First-principles data

* CdYZn₄ in P6/mmm: DFT-HSE06 energy of formation -0.27 eV/atom